Computed values

crystal; method; remark; result
glassy Al₃₀.₅Sr₁₁.₉O₅₇.₆; r²SCAN with HSE06's shift; a learned potential made the glass; "calculated Tauc gap 5.30 eV; refractive index at 633 nm 1.673"
amorphous Nb73Al21Ti6 oxide; r²SCAN with HSE06's shift; a learned potential made the glass; "calculated Tauc gap 4.22 eV; refractive index at 633 nm 2.098"
glassy Hf₁₉.₂Si₄.₉Ta₄.₆Ti₃.₉O₆₇.₄; r²SCAN with HSE06's shift; a learned potential made the glass; "calculated Tauc gap 4.65 eV; refractive index at 633 nm 2.033"
glassy Ti₂₂.₉Nb₈.₉O₆₈.₂; r²SCAN with HSE06's shift; a learned potential made the glass; "calculated Tauc gap 4.10 eV; refractive index at 633 nm 2.344"
amorphous Ge17As6Se57Te20; r²SCAN with HSE06's shift; "a learned potential made the glass; this method failed a lab check: Tauc gap, between like materials"; calculated Tauc gap 1.31 eV
glassy Zn₉Nb₈.₇Ta₈.₄Zr₇.₄O₆₆.₅; r²SCAN with HSE06's shift; a learned potential made the glass; "calculated Tauc gap 4.49 eV; refractive index at 633 nm 2.120"
glassy SbTe (atomic ratio Sb:Te = 58:42); r²SCAN with HSE06's shift; "a learned potential made the glass; this method failed a lab check: Tauc gap, between like materials"; calculated Tauc gap 0.410 eV
glassy Hf₂₀.₁W₉.₉O₇₀; r²SCAN with HSE06's shift; a learned potential made the glass; "calculated Tauc gap 4.09 eV; refractive index at 633 nm 2.031"
amorphous Sb43Se57; r²SCAN with HSE06's shift; "a learned potential made the glass; this method failed a lab check: Tauc gap, between like materials"; calculated Tauc gap 1.16 eV
amorphous Ta60W29Ti11 oxide; r²SCAN with HSE06's shift; a learned potential made the glass; "calculated Tauc gap 4.09 eV; refractive index at 633 nm 2.043"
glassy Nb₂₀.₉Ge₅.₁Ti₃.₉O₇₀.₁; r²SCAN with HSE06's shift; a learned potential made the glass; "calculated Tauc gap 4.24 eV; refractive index at 633 nm 2.091"
glassy Sb₂SeS; r²SCAN with HSE06's shift; "a learned potential made the glass; this method failed a lab check: Tauc gap, between like materials"; calculated Tauc gap 0.982 eV
amorphous Zr52Nb33La15 oxide; r²SCAN with HSE06's shift; a learned potential made the glass; "calculated Tauc gap 4.44 eV; refractive index at 633 nm 2.179"
glassy Zr₁₉.₄Si₉.₂Ta₂.₆Hf₁.₆O₆₇.₁; r²SCAN with HSE06's shift; a learned potential made the glass; "calculated Tauc gap 5.21 eV; refractive index at 633 nm 1.988"
glassy Ti₁₀.₁W₇.₈Ta₆.₉Nb₄O₇₁.₁; r²SCAN with HSE06's shift; a learned potential made the glass; "calculated Tauc gap 3.99 eV; refractive index at 633 nm 2.127"
glassy Hf₁₅.₈Ti₈.₄Y₈.₁Al₂.₈O₆₄.₉; r²SCAN with HSE06's shift; a learned potential made the glass; "calculated Tauc gap 4.40 eV; refractive index at 633 nm 2.102"